Calculated properties

crystal  space group  system  functional  result
URuSb2  P4/nmm  (001) surface  RPBE  adsorption energy of H by RPBE 0.49 eV; adsorption energy of CO by RPBE -0.69 eV; adsorption energy of H less that of CO by RPBE 1.18 eV
Ti2Mo5S13(0001)  No. 176  -  RPBE  adsorption energy of H by RPBE -0.25 eV; adsorption energy of S by RPBE -1.24 eV; adsorption energy of H less that of S by RPBE 1.00 eV
YCu2P2(01-11)  No. 164  -  RPBE  adsorption energy of H by RPBE -0.07 eV; adsorption energy of CH3 by RPBE 0.67 eV; adsorption energy of H less that of CH3 by RPBE -0.73 eV
ZrNi4P2(2 1 1)  No. 136  -  RPBE  adsorption energy of H by RPBE -0.61 eV; adsorption energy of CH3 by RPBE 0.58 eV; adsorption energy of H less that of CH3 by RPBE -1.19 eV
TiNbPt8(0 0 1)  No. 115  -  RPBE  adsorption energy of H by RPBE -0.25 eV; adsorption energy of OH by RPBE 0.66 eV; adsorption energy of H less that of OH by RPBE -0.92 eV
ZrSnSb(0 0 1)  No. 62  -  RPBE  adsorption energy of H by RPBE 0.08 eV; adsorption energy of CH3 by RPBE 0.87 eV; adsorption energy of H less that of CH3 by RPBE -0.79 eV
pyrite-type palladium diarsenide(1 0 0)  -  -  RPBE  adsorption energy of H by RPBE 0.02 eV; adsorption energy of CO by RPBE -0.23 eV; adsorption energy of H less that of CO by RPBE 0.24 eV
NdRhSn2(0 1 0)  No. 63  -  RPBE  adsorption energy of H by RPBE -0.10 eV; adsorption energy of CH3 by RPBE 0.77 eV; adsorption energy of H less that of CH3 by RPBE -0.87 eV